Calculations on Li4Sn2S5O in Cm with DFT-PBEsol yield a Li2SnO3–Li2SnS3 mixing energy (Cmc21 endmembers as reference) of 35.38 meV/atom.